Formula; System; Method; Remark; Result
Al vacancy near the interface of SiO2 on polar Al0.25Ga0.75N surfaces; 1.4 Å into the Al0.25Ga0.75N from interface 2, the N face, (000-1), of Al0.25Ga0.75N against SiO2, at a site bonded to 4 N, Fermi level at the VBM of Al0.25Ga0.75N, against fcc Al; hybrid DFT (HSE06); "one site in one model; includes a wider rearrangement of the stack; not converged with the cell's size; a hybrid's energy for a metal is a doubtful reference; not checked against measurements"; formation energy of the +2 charge state 5.78 eV
O_i near the interfaces of HfO2 with a SiO2 interlayer on Si(110); 4.0 Å into the amorphous HfO2 from interface 3, the second interface of SiO2 with HfO2, bonded to 2 Hf + 1 O at charge 0, bonded to 3 Hf at charge -2, Fermi level at the VBM of Si, against O2 molecules; HISS; "one site in one model; not checked against measurements"; formation energy of the 0 charge state 0.52 eV
interstitial oxygen near the interface of amorphous Al2O3 on (-201) β-Ga2O3; 3.1 Å into the amorphous Al2O3 from interface 1, bonded to 2 Al + 1 O at charge +2, bonded to 3 Al at charge -2, Fermi level at the VBM of β-Ga2O3, against O2 molecules; DFT (r2SCAN); "one site in one model; its depth differs with its charge; not checked against measurements"; "formation energy of the +2 charge state -0.17 eV; formation energy of the +1 charge state -0.02 eV; formation energy of the -1 charge state 3.48 eV"
SiHI2 adsorbate on the Si/Ti-terminated Ti5Si3(0001) facet; -; rev-vdW-DF2; "this method missed its lab check; the program warned about an electronic state; some starts fell apart, so it may be short-lived"; formation energy relative to HI(g), SiH4(g) and H2(g) -4.45 eV
CH3O on Rh(211) in the presence of preadsorbed acac (1.7 ligands/nm²); 1.78 nm² cell, acac: acetylacetonate; r²SCAN+rVV10//rev-vdW-DF2; "the same calculation in rev-vdW-DF2 missed its lab check on clean surfaces; the slab's lower magnetic state isn't used"; formation energy relative to CH4(g), H2O(g) and H2(g) 0.38 eV
PF2 adspecies on the Al termination of Ni2Al3(10-11); -; RPBE//rev-vdW-DF2; "the same calculation in rev-vdW-DF2 missed its lab check; some starts fell apart, so it may be short-lived"; formation energy relative to HF(g), PH3(g) and H2(g) -1.28 eV
molecule of N2 occupying an interstice in an amorphous oxide of Ga and Zn in the atomic ratio 2:1; mean over sites beside voids, Fermi level at the conduction band minimum, against N2 gas; HISS; "a learned potential made the glass; not checked against measurements; without dispersion"; energy required to form the defect in charge state 0 0.79 eV
Si on Hf's site near the interface of monoclinic HfO2(001) on amorphous SiO2; 0.4 Å into the monoclinic HfO2 from interface 2, at a site bonded to 7 O, Fermi level at the VBM of monoclinic HfO2, against Si and hcp Hf; hybrid DFT (HSE06); "one site in one model; a hybrid's energy for a metal is a doubtful reference; not checked against measurements"; "formation energy of the +2 charge state 0.23 eV; formation energy of the 0 charge state 2.80 eV"